Simulation summary

| Crystal | Case | Theory | Remark | ¹⁷O quadrupole coupling C_Q (eQV_zz/h) [MHz] | Asymmetry parameter η of the electric field gradient tensor |
|---|---|---|---|---|---|
| amorphous InGaZnO4 of low density (5.24 g/cm³) | O atom (bonded to 1 In and 2 Ga; 3.52 Å from the defect) at an O vacancy holding two H (charge 0; as two H on metals; the missing O was bonded to 2 Ga and 1 Zn; nearest metals Ga at 1.7 Å, Ga at 1.9 Å, Zn at 3.4 Å, In at 3.9 Å and Ga at 4.1 Å) | r²SCAN | such values missed their lab check; a learned potential made the glass | 5.75 | 0.31 |